Calculated properties

At the SOGGA level, tetragonal Nb3B2 (P4/mbm, No. 127) shows a volume per atom of 12.3 Å³/atom.
According to PET-OMat-S+D3(BJ) (machine-learned potential), monoclinic InSiTe2S (C2, No. 5) has a volume per atom of 27.6 Å³/atom.